DFT results

formula & space group & system & method & remark & result \\
\hline
Ni7Sc3P4 & C2/m, no. 12 & - & optB88-vdW & - & density of states within about 0.4 eV of the Fermi energy 0.609 states/eV per atom \\
Zn4Cu2Mg & I4/mmm, no. 139 & Mn substitutional on Mg, 1 in every 4 substituted & r²SCAN+rVV10 & - & density of states within about 0.4 eV of the Fermi energy 0.276 states/eV per atom; electron spin polarization in an energy window around E_F -2.20 %; total magnetization of the cell 3.636 μ_B; largest atomic spin magnetic moment 4.015 μ_B \\
ZnCd3Ge2Pb2As8 & C2 & - & PET-MAD-S 1.6 (machine-learned potential) & - & formation energy from the elements -0.10 eV per atom \\
NiAs-type AlAs & P63/mmc & Mn substituting for Al, 1 in 18 & MACE-MPA-0 (machine-learned potential) & - & energy of substitution 0.07 eV \\
CoRh4V4 & I4/mmm, no. 139 & (0 0 1) slab, d_slab = 7.3 Å & HISS & - & calculated E_g 0.00 eV \\
magnesium methanide & Fm-3m, no. 225 & Ge substitutional on Mg, 1 in every 32 substituted & DFT (LDA) & doubtful: the moment doesn't fit the electron count, so bands are partly filled on this k-mesh & total magnetization of the cell 0.812 μ_B; largest atomic spin magnetic moment 0.012 μ_B \\
Ni2Co & - & (001) thin film, parent-cubic {111} orientation, with a thickness of about 12 Å & DFT (PBEsol) & - & E_vac − E_F 5.19 eV \\
Hg2MgTe3 & Cmc21, no. 36 & (1 0 0) slab, d_slab = 13.7 Å & HISS & - & electron affinity χ 3.95 eV \\
Ta2W2S7Te & P3m1 & - & r²SCAN+D3(BJ) & - & density of states within about 0.4 eV of the Fermi energy 0.345 states/eV per atom \\
HfTiMoNi & - & (110) film, about 9 Å thick, with Pt for the outermost Ni & DFT (r2SCAN) & - & density of states within about 0.2 eV of the Fermi energy 0.803 states/eV per atom \\
Al2Ga2NP3 & Cm, no. 8 & (0 1 0) slab, d_slab = 3.7 Å & TASK & - & electron affinity χ 2.86 eV \\
La6CN2 & P-1, no. 2 & (1 1 0) slab, d_slab = 9.3 Å & DFT (r2SCAN) & doubtful: the cells may differ in a second way, such as a distortion that only some of them made, so their differences needn't come from the stated change & E_vac − E_F 2.61 eV \\
Co3In2O8 & C2/m & (110) surface, 9.9 Å film & DFT (PBEsol) & - & E_vac − E_F 5.31 eV \\
ZnRh2Mo & P4/mmm, no. 123 & (1 1 0) slab, d_slab = 5.9 Å & DFT (PBEsol) & - & E_surf 2.64 J m⁻² \\
Ba8Cu5AuZn2 & Fmm2 & - & hybrid DFT (HSE06) & - & calculated E_g 0.00 eV \\
La3Ni3Au3Sn5Sb & P2 & far pair & hybrid DFT (HSE06) & - & density of states within about 0.4 eV of the Fermi energy 0.327 states/eV per atom \\
Mg2BN2Br & - & (010) film, about 10 Å thick, with Ga for the outermost B & hybrid DFT (HSE06) & - & electron affinity χ 2.67 eV \\
RhSbS3 & - & Ni substituting for Rh in a sheet, 1 in 8 & HISS & - & calculated largest energy gap near the Fermi level 1.131 eV; largest atomic spin magnetic moment 1.596 μ_B \\
Hf4SiN2 & Cmcm, no. 63 & Ge substitutional on Si, 1 in every 4 substituted & r²SCAN+SOC & doubtful: it includes the strain energy of another functional's geometry & energy of substitution 0.19 eV \\
Al2PtBa2 & R-3m, no. 166 & (11-20) slab, d_slab = 8.6 Å & HLE17 & - & E_vac − E_F 2.76 eV \\
Ti5In11 & P4mm & Sn substituting for In (site 1 of 7), 1 in 22 & DFT (PBEsol) & - & energy of substitution 0.06 eV \\
VHfS2Se2 & - & neutral vanadium monovacancy in a sheet, 36-site supercell & DFT (PBEsol) & doubtful & E_vac − E_F 5.69 eV \\
Y2BaO2 & I4/mmm, no. 139 & (1 0 1) slab, d_slab = 7.7 Å & r²SCAN+rVV10 & - & E_surf 0.81 J m⁻² \\
BaGaAlSeS3 & Aem2 & - & PET-OMAD-S+D3(BJ) (machine-learned potential) & - & formation energy from the elements -1.37 eV per atom \\